Computed values

r2SCAN+rVV10 with HSE06 band edges predicts that H in an interstitial position in IrTe₆Br₃ (space group R3̄c) (remark: further charges may be stable) has a (+/-) defect level above the top of the valence band of 1.30 eV and a (+/-) defect level below the bottom of the conduction band of 0.37 eV.
HSE06 gives F at the Se position in 2H-MoSe₂ a (+/0) defect level above the top of the valence band of 0.60 eV and a donor ionization energy (+/0) of 0.81 eV.
r2SCAN with HSE06 band edges predicts that interstitial Sr in SrB2O4 (space group Pbcn) (in the growth that favours it most) (remark: further charges may be stable) has a ΔEf(q = +2) with the Fermi energy at the VBM of -3.92 eV, a ΔEf(q = +1) with the Fermi energy at the VBM of 1.17 eV and a ΔEf(q = 0) with the Fermi energy at the VBM of 6.55 eV.
HSE06 gives the (011̄2) face of rhombohedral K₂Sn₂O₃ (space group R3̄m) (Sn₂O₂ termination above K₂O, from the bulk band edges) an electron affinity (EA) of 1.94 eV.
r2SCAN gives the (131) face of Ni₅Si (space group Cmmm) (Ni₅Si termination above Ni₅Si) a Ni surface-atom displacement along the outward normal, referenced to the slab center of -0.03 angstrom and a Si surface-atom displacement along the outward normal, referenced to the slab center of -0.02 angstrom.
r2SCAN predicts that a self-trapped electron in AlVO4 (space group I-4) has an EST of 0.87 eV, a trap level below the conduction band edge of 1.79 eV, an energy cost of the lattice distortion of 0.92 eV and a hopping activation energy Ea of 0.31 eV.
r2SCAN gives the (101̄4) face of AgNi(SO₄)₂ (space group R3̄) (O termination above O and O) an on-site magnetic moment μ of the outermost Ni atoms of 1.16 μB.
r2SCAN gives the (112) surface of Zn2InGa2 (space group I4/mmm) (ending in Zn over InGa2) an E_vac − EF of 4.20 eV.
r2SCAN predicts that a self-trapped electron in Sb4O4(SO4)(OH)2 (space group Pca21) has an EST of 1.10 eV, a trap level below the conduction band edge of 3.01 eV, an energy cost of the lattice distortion of 1.91 eV and a hopping activation energy Ea of 0.24 eV.
r2SCAN gives the (001) face of Dy₂Mo₃Si₄ (space group P2₁/c) (half a layer of Mo termination above Dy) a mean tensile surface stress (τ11 + τ22)/2 of 2.2 N/m.
r2SCAN predicts that a random mixed crystal of LaAuGeSn (Sn content 75%) (space group P6₃mc) has a cell volume per atom of 25.8 A^3/atom.
r2SCAN gives the (110) face of SrRh₂F₁₁ (space group I4/mcm) (RhF₄ termination above F, from the bulk band edges) an electron affinity (EA) of 6.16 eV.
r2SCAN predicts that the (112) surface of Fe2Co3Ni2 (space group C2/m) (ending in Fe2Co3Ni2 over Fe2Co3Ni2) has an E_vac − EF of 4.92 eV.
r2SCAN+rVV10 predicts that the (100) face of Cu₂HgGeTe₃S (space group Cm) (3 Te termination above S) has an E_vac − EF of 5.67 eV.
r2SCAN predicts that the (001) face of ordered BeTe₀.₇₅Se₀.₂₅ (space group P4̄m2) (half a layer of Be termination above Te, Be, Te, Be and Te, from the bulk band edges) has an electron affinity (EA) of 2.93 eV.
r2SCAN+rVV10 gives Pt3RhSe8 (space group R-3m) an energy cost of exfoliation per unit area (ΔE_exf) of 28.9 meV/Å², an energy of exfoliation of 114 meV atom⁻¹, an exfoliation energy from a more stable stacking of 38.0 meV/Å², a monolayer density of states at the Fermi level of 0.84 per eV per atom and a monolayer work function of 5.85 eV.